DFT results

At the PBE level, In3GaAs2Sb2 [R3m] (+1% uniaxial strain along [11-20], other dimensions held) shows a calculated E$_{g}$ of 0.00 eV.